When an O atom (bonded to 3 In and 1 Zn at 1.93 to 2.27 Å) in amorphous In-Ga-Zn oxide (In:Ga:Zn = 2:2:1) (defect-free, quenched sample 3) is calculated with DFT-r2SCAN (remark: such values missed their lab check; a learned potential made the glass), the ¹⁷O C_Q is 1.50 MHz and the ηQ is 0.40.
We ran ωB97M-V//ωB97X-D3(BJ) on the gas-phase electron-impact dissociative ionization NBr + e⁻ → Br⁺ + N + 2e⁻ (remark: not checked against measurements) and found that its thermochemical reaction threshold ΔE(0 K) is 13.82 eV.
We ran ωB97M-V without VV10//ωB97X-D3(BJ) on gaseous InH2 (name: indium dihydride) and found that its molecular dipole moment is 0.46 D.
We ran optB88-vdW//rev-vdW-DF2 on *CH2CCH2 → *CH2CCH + *H over Cu(111) (remark: not checked against measurements) and found that its ΔE_rxn (species adsorbed separately) is 0.25 eV.
When interstitial C in wurtzite AlN (space group P63mc) (net spin 1 μB at charge -1 and 0 μB at charge -2, in a metastable form at charge -2) is calculated with HISS (remark: such values missed their lab check), the E_rel (q = -1, from the q = -2 geometry) is 1.11 eV, the Huang–Rhys factor for lattice relaxation after the charge-state change -2 → -1, evaluated in charge state -1 is 30, the effective vibrational energy ħΩ of the charge -1 state along the -1/-2 configuration coordinate is 32 meV, the E_rel (q = -2, from the q = -1 geometry) is 1.19 eV, the Huang–Rhys factor for lattice relaxation after the charge-state change -1 → -2, evaluated in charge state -2 is 18 and the effective vibrational energy ħΩ of the charge -2 state along the -1/-2 configuration coordinate is 59 meV.
We ran DFT-r2SCAN on hydrogen interstitial defect in amorphous In-Ga-Zn oxide of metal composition In:Ga:Zn = 3:1:2 (charge state -1, H bonded to In (1.82 Å) and Zn (1.98 Å), closest O 2.65 Å away from H) (remark: a learned potential made the glass; this method's wavenumbers just missed their lab check) and found that its ω_max of H (harmonic) is 1530 cm-1 and its Bader net charge on hydrogen is -0.43 e.
We ran DFT-HSE06 on wurtzite BeO (stress-free, single domain) (remark: not checked against measurements) and found that its stiffness tensor element c11 is 464 GPa, its stiffness tensor element c12 is 128 GPa, its stiffness tensor element c13 is 91 GPa, its stiffness tensor element c33 is 502 GPa and its stiffness tensor element c44 is 150 GPa.
We ran r2SCAN on r2SCAN+rVV10 geometries on a surface Al atom (bonded to 4 O, and to Cl of the adsorbate; 3.1 Å below the adsorbate-free surface's top heavy atom) beside reacted HfCl4 (split into Cl3Hf (on F and O) and Cl (on Al)) on amorphous Al2O3 with 7.2 F per nm² (coverage 0.90 per nm²) (remark: one small patch, and a learned potential made the glass; the surface is metastable, as it has a lower form; other products may be lower) and found that its net Bader charge of the aluminum atom in the ground state is 2.48 e and its final-state Bader charge of Al, including the core-hole charge is 2.88 e.
We ran DFT (LDA) on Pca2₁ ZrO2 (film orientation (011), biaxial strain -2%, domain state: single, tensor axes: 1 = long axis, 3 = P direction from the fluorite reference) (remark: not checked against measurements) and found that its clamped-film piezoelectric coefficient d33,f along the film normal is -1.57 pm/V.
When the reaction MoI3* → MoI2* + I* on Mo(111) is calculated with harmonic transition-state theory on r2SCAN+rVV10//rev-vdW-DF2 (remark: the same calculation in rev-vdW-DF2 missed its lab check on barriers), the log10(k1/s⁻¹), forward step, T = 200 °C is 7.7, the log10(k1/s⁻¹), forward step, T = 300 °C is 8.5, the log10(k1/s⁻¹), forward step, T = 400 °C is 9.1 and the log10 of the backward rate constant in site⁻¹ s⁻¹ at 300 °C and unit coverages is 8.4.
We ran RPBE//r2SCAN+rVV10 on the reaction Mg(py)* + pyridine(g) → Mg(py)2* (py = pyridine) at a top Mg atom (originally bonded to 5 Cl) on MgCl2(10-14) facet (1.56 nm² supercell) (remark: not checked against measurements; a state may be metastable) and found that its ΔE_uptake of the ligand is 0.42 eV.
When a bilayer of WSSe (S-W-Se from the bottom) on MoSSe (S-Mo-Se from the bottom) in AbA CaC stacking (stacking written from the bottom layer up, anion sites capitalized, lattice mismatch fully accommodated by strain) is calculated with HSE06-D3(BJ) on r2SCAN+rVV10 geometries (remark: not checked against measurements; sensitive to the layer spacing, which this method didn't relax), the energy relative to AbA BcB stacking is 8.95 meV per unit cell.
When the gas-phase reaction Co(EtCp)2 + NH3 → Co(EtCp)(NH2) + EtCpH is calculated with r2SCAN-D4//PBE0-D3(BJ) (remark: not checked against measurements; a ground state's spin is unsure), the molar enthalpy of reaction, Δ_rH_m, at 298 K is 162.0 kJ/mol.
We ran HSE06 (partly with r2SCAN force constants) + T-matrix and Boltzmann transport on P at the Ga position in ZnInGaO4 (space group R3m) (ordered cell, q = +2, no phonon-electron scattering, n_def = 1e20 cm⁻³, isotropic average) (remark: the same calculation in r2SCAN missed its lab check on dopants that give free carriers; the real, disordered material conducts heat much less well) and found that its lattice thermal conductivity κL at 300 K in the mass-only approximation for defect scattering is 24.9 W/(m·K).
We ran DFT-PBEsol on monoclinic (P21/c) Hf0.5Zr0.5O2 with Si on 6.25% of the cation sites (clamped to the polar phase's (001) plane at 0% biaxial strain, in its own lowest orientation, one quasi-random Hf15Zr15Si2O64 cell) (remark: not checked against measurements; the monoclinic phase is strongly distorted) and found that its shortest edge length of the pseudo-cubic unit cell is 5.018 Å, its intermediate pseudocubic lattice parameter is 5.172 Å and its longest cell edge in the pseudocubic setting is 5.283 Å.
When a Si atom (bonded to 5 O at 1.71 to 1.90 Å and 1 N at 1.98 Å; bonded to the added O; 2.1 Å into the amorphous SiO2 from the electrode's outer plane) at interstitial O (2.0 Å into the amorphous SiO2 from the electrode's outer plane) in a stack of amorphous SiO2 between TiN(001) electrodes with 1.7 more O per nm² is calculated with r2SCAN ΔSCF (remark: atoms' shifts narrowly missed their lab check; one small model of the interface; the oxide's binding energies are probably too high), the Si 2p XPS peak position in binding energy (EF = 0, calibrated to one measured peak) is 103.03 eV.
We ran ωB97M-V/C-PCM//B3LYP-D4 on the reaction of the silicon oxynitride model cluster Si(OSiH3)2(NH2)-NHSiH3 with aqueous F⁻ to break the Si–N bond (associative attack at 1 molar etchant, with 3 more water molecules included explicitly) (remark: this method missed its lab check; the change with temperature is unreliable; ωB97M-V's Si-N barriers are far below those from measured etch rates) and found that its log10(k_Eyring/s⁻¹) per bond at 80 °C with 1 mol/L etchant is -1.9.
We ran rev-vdW-DF2 on a supported Ta_5 cluster on 1L HfS2 (1T polytype) (lowest total energy among the structures sampled, no cluster-surface reaction) (remark: the same calculation in r2SCAN+rVV10 missed its lab check; a much lower form may have been missed; rests on an intact structure that is metastable against reacting with the surface) and found that its binding energy relative to separate adsorbed clusters of 3 and 2 atoms (positive if bound) is 3.78 eV.
We ran ωB97M-V//r2SCAN+rVV10 on ClF3 adsorbed on non-crystalline SiO2 after drying, with strained, exposed Si atoms and 1.4 free OH per square nanometre (molecular adsorption, coverage 0.69 nm⁻²) (remark: the same calculation in r2SCAN+rVV10 missed its lab check; one small patch, and a learned potential made the glass; the surface is metastable, as it has a lower form; at best metastable, as a reacted form is lower in r2SCAN+rVV10) and found that its adsorption energy, negative when adsorption is favourable is -0.60 eV.
We ran harmonic transition-state theory on r2SCAN+rVV10//rev-vdW-DF2 on the fragmentation of adsorbed SiIN(CH3)2 into N(CH3)2 and SiI adspecies on Si-terminated TaSi2(10-12) (remark: the same calculation in rev-vdW-DF2 missed its lab check on barriers) and found that its log10(k1/s⁻¹), forward step, T = 200 °C is 9.1, its log10(k1/s⁻¹), forward step, T = 300 °C is 9.9, its log10(k1/s⁻¹), forward step, T = 400 °C is 10.4 and its log10 of the backward rate constant in site⁻¹ s⁻¹ at 300 °C and unit coverages is 7.4.
When iodoethane adsorbed on bare Ru(0001) surface (supercell area 1.01 nm², p_gas = 10 Pa) is calculated with transition-state theory on r2SCAN+rVV10, the log10 of the fractional coverage of physisorbed or chemisorbed intact molecules in equilibrium with the gas at 250 °C, not counting reactions is 0.0.
We ran ωB97M-V//PBE0-D3(BJ) on the gas-phase reaction AsF3 + NH3 → AsF2(NH2) + HF (remark: not checked against measurements; the barrier from the reactants' complex may be much higher) and found that its HTS − ΣH(separated reactants) at 298 K, one step is 55.8 kJ/mol, its Gibbs free energy of activation at 298 K and 1 bar (one step, relative to separated reactants) is 98 kJ/mol, its Gibbs free energy of activation at 500 K and 1 bar (one step, relative to separated reactants) is 127 kJ/mol and its Gibbs free energy of activation at 700 K and 1 bar (one step, relative to separated reactants) is 156 kJ/mol.
When [MoCl2(OH)4]2- in aqueous media (six-coordinate octahedral, total spin 1) is calculated with B3LYP-D4/C-PCM with 12 explicit outer waters, the average Mo–Cl bond length is 2.482 Å, the average Mo–OH bond length is 2.012 Å, the number of hydrogen bonds accepted from the solute by outer-shell water molecules is 3 and the no. of H-bonds accepted from outer H₂O is 10.
When an O vacancy near the interface of orthorhombic Hf0.5Zr0.5O2(100) on amorphous SiO2 (0.7 Å into the orthorhombic Hf0.5Zr0.5O2 from interface 1, total charge 0, reaction: the O vacancy + H2 → 2 H on its cations) is calculated with RPBE (remark: one path at one site in one model; the H2 is bound to the site; not checked against measurements), the final-state energy on the reaction path, measured from the unreacted neutral site and isolated H2 is -0.84 eV.
We ran r2SCAN + a Boltzmann size-effect model on Li5Ni3N3 (space group P-62m) ((0001) top surface, current in that plane and perpendicular to [11-20], single crystal with fully diffuse surfaces) (remark: not checked against measurements; its bulk resistivity comes from a calculation that missed its lab check) and found that its ρ(295 K) of a square wire, w = h = 5 nm is 855 μΩ cm, its ρ(295 K) of a square wire, w = h = 10 nm is 445 μΩ cm and its ρ(295 K) of a square wire, w = h = 20 nm is 240 μΩ cm.
When Si-F bond scission by NH3 in the halogen-etched Si model cluster Si(SiH3)3-F in water (associative attack at 1 molar etchant, with 3 more water molecules included explicitly) is calculated with r2SCAN-D4/SMD//B3LYP-D4 (remark: this method missed its lab check), the G_rel of the reactant complex (RC) at 25 °C, with the infinitely separated reactants set to zero is 27.1 kJ/mol, the Gibbs free energy of the first transition state (Si-N bond formation) relative to the separated reactants at 25 °C is 51.8 kJ/mol, the free energy ΔG of the reaction intermediate referenced to infinitely separated reactants (adduct, 25 °C) is 29.3 kJ/mol, the free energy of the second transition state (Si–F bond breaking) relative to the isolated reactants at 25 °C is 76.8 kJ/mol and the Gibbs free energy of the product complex relative to the separated reactants at 25 °C is 54.9 kJ/mol.
When the migration of a substitutional In impurity atom into a neighboring V_Ir in Ir (space group Fm-3m) (migration path of 2.72 Å, initial-to-final site vector (0, 0.5, 0.5) in crystal coordinates) is calculated with RPBE + a wind-force scattering model (remark: the same calculation in r2SCAN missed its lab check; its sign is often wrong in transition metals), the K (= Z*w·ρ, j ∥ jump direction, negative along the electron flow) is 46 μΩ cm.
We ran PBEsol ΔSCF on r2SCAN+rVV10 geometries on an F atom (in F6Mo; bonded to Mo, and to Ta of the surface; one of 4 alike) of reacted MoF6 (split into F5Mo (on N and Ta) and F (on Ta)) on TaN(100) (cubic, clean, distorted) (coverage = 0.65/nm2) (remark: its lab check passed, but had no case like this; the thin slab distorts; the surface is metastable, as it has a lower form; the slab is probably too thin, so it may be 0.4 eV off; other products may be lower) and found that its BE(F 1s) relative to the Fermi edge with single-line experimental calibration is 684.81 eV.
When La- and F-doped o-Hf0.5Zr0.5O2 (Pca2₁), La on 3.12% of cation sites and F on 1.56% of anion sites (zero stress, single Zr16Hf15LaO63F SQS, single domain, axis 1 ∥ long axis, axis 3 ∥ P (fluorite reference)) is calculated with r2SCAN+rVV10 (remark: not checked against measurements), the stiffness tensor element c11 is 374 GPa, the stiffness tensor element c22 is 393 GPa, the stiffness tensor element c33 is 376 GPa, the stiffness tensor element c23 is 131 GPa, the stiffness tensor element c13 is 111 GPa and the stiffness tensor element c12 is 149 GPa.
We ran ωB97M(2)//PBE0-D3(BJ) on the gas-phase reaction AsH2(SH) → AsH + H2S (remark: not checked against measurements) and found that its molar enthalpy of reaction, Δ_rH_m, at 298 K is 166.2 kJ/mol.
When the reaction Mo(PF3)6* → Mo(PF3)5* + PF3* on Si-terminated tetragonal MoSi2(112) precovered with 15.7 Si per nm² (1.65 nm² cell) is calculated with rev-vdW-DF2 (remark: this method missed its lab check on clean surfaces' barriers; the surface itself rearranges; the layer rearranges into a lower form than its reference; the search may have missed a lower arrangement of the layer; the layer is metastable; the clean surface's cell may differ in width), the TS energy shift, covered minus clean surface, gas-referenced is -0.86 eV.
We ran ωB97M-V//r2SCAN+rVV10 on Si(100)-(2×1) with one NH2 and one H on each dimer (NH2 all on the same side of the row) and adsorbed TaCl5 (molecular adsorption, coverage 0.85 nm⁻²) (remark: not checked against measurements) and found that its adsorption energy, negative when adsorption is favourable is -1.76 eV.